First-principles data

Crystal & Symmetry & Method & Remark & Formation energy referenced to the C2/c phases of Ag5Te2Se and Ag5Te2S [meV per atom] \\
\hline
Ag10Te4SeS & C2 & OFR2 & doubtful: it includes the strain energy of another functional's geometry & 0.005 \\